DFT results

transition-state theory on RPBE//r²SCAN+rVV10 predicts that the reaction O-Mg(C5H5)* + H2O → O-Mg(OH)* + CpH (co-reactant's ligand exchange; following O-H* + MgCp2 → O-Mg(C5H5)* + CpH; the grafted Mg is bonded to one O and one OH of the surface) on α-cristobalite SiO2(101) with 4.9 single silanols per nm² (1.63 nm² cell) (remark: r2SCAN+rVV10 missed its lab check on barriers; the products lie above the transition state) has a log rate (base 10, s⁻¹ per free site) with the gas at 1 Torr as the initial state, at 200 °C of 2.6, a log rate (base 10, s⁻¹ per free site) with the gas at 1 Torr as the initial state, at 300 °C of 2.5, a log rate (base 10, s⁻¹ per free site) with the gas at 1 Torr as the initial state, at 400 °C of 2.5, a log10 k (s⁻¹) for barrier crossing from the adsorbed state, 100 °C of 8.5, a log10 k (s⁻¹) for barrier crossing from the adsorbed state, 200 °C of 9.4 and a log10 k (s⁻¹) for barrier crossing from the adsorbed state, 300 °C of 10.0.